Calculated properties

BaAlSi (P-6m2), -1% biaxial strain in the (0001) plane; r2SCAN meta-GGA; density of states within about 0.2 eV of the Fermi energy 0.464 states/eV per atom; mean Fermi velocity ⟨vF⟩ 4.905 10⁵ m/s; elastic strain energy 2.660 meV per atom; mean in-plane normal stress in the tension-positive convention -1.505 GPa
Cu₂MnSiTe₄ (I-42m), at 4 GPa; GGA-PBE; density of states within about 0.2 eV of the Fermi energy 0.165 states/eV per atom; degree of spin polarisation around EF -0.07 %; max. atomic spin moment ms 3.900 Bohr magnetons
CaHfNi₂C₂ (P-4m2); AM05; density of states within about 0.2 eV of the Fermi energy 0.494 states/eV per atom
Ti₂AlN₃ (P-3m1); LAK; density of states within about 0.2 eV of the Fermi energy 0.265 states/eV per atom
Pt₆Ge₂Si (P-6), -1.6% biaxial strain in the (11-20) plane; r2SCAN meta-GGA; density of states within about 0.2 eV of the Fermi energy 0.185 states/eV per atom; elastic strain energy 1.462 meV per atom; mean in-plane normal stress in the tension-positive convention -1.049 GPa
GeWSe₄ (P2/m); rev-vdW-DF2; density of states within about 0.2 eV of the Fermi energy 0.377 states/eV per atom
InAuSb₂ (P3m1); GGA-PBE; density of states within about 0.2 eV of the Fermi energy 0.530 states/eV per atom; mean Fermi velocity ⟨vF⟩ 6.475 10⁵ m/s
CuSe (P6₃mc); rev-vdW-DF2; density of states within about 0.2 eV of the Fermi energy 0.761 states/eV per atom; mean Fermi velocity ⟨vF⟩ 4.738 10⁵ m/s; total energy with respect to the P63/mmc structure 13.70 meV per atom